Calculated properties

a free-standing (-111) film of 6 cation layers cut from monoclinic (P21/c) ZrO2 (bare) was studied in one-shot HSE06 on r²SCAN+rVV10 orbitals and geometries (remark: not checked against measurements; the k-mesh can miss a band edge), where its electron affinity (from the bulk band edge, mean of both faces) equals 2.58 eV. Within r²SCAN+rVV10, an unsupported 4-cation-layer HfO₂ (100) slab cleaved from the monoclinic P21/c phase (clean surface) (remark: not checked against measurements; the k-mesh can miss a band edge) is found to have an electron affinity (from the bulk band edge, mean of both faces) of 3.39 eV. a free-standing (110) film of 4 cation layers cut from tetragonal (P42/nmc) Hf0.5Zr0.5O2 (indexed on a 3.6 × 3.6 × 5.2 Å cell, Hf and Zr in alternate planes, in-plane lattice relaxed, with areas as cut, bare, held to its symmetry) was studied in HSE06 on r²SCAN+rVV10 geometries (remark: not checked against measurements; keeps its phase only while its symmetry is held; the k-mesh can miss a band edge), where its electron affinity (from the bulk band edge, mean of both faces) equals 3.18 eV.